First-principles data

rhombohedral Y₆WO₁₂ (101̄1) deposited on tetragonal SrAu₂O₄ (110)
functional: r2SCAN+rVV10 with HSE06 band edges
hole barrier from Y₆WO₁₂ into SrAu₂O₄: -0.64 eV
electron barrier from SrAu₂O₄ into Y₆WO₁₂: 0.65 eV

a-Ta₀.₇Ca₀.₃O₂.₀₅/monolayer WS₂
functional: r2SCAN with hybrid band edges
remark: a learned potential made the glass; this method failed its lab check
electron barrier from WS₂ into Ta₀.₇Ca₀.₃O₂.₀₅: 1.362 eV
hole barrier from WS₂ into Ta₀.₇Ca₀.₃O₂.₀₅: 2.572 eV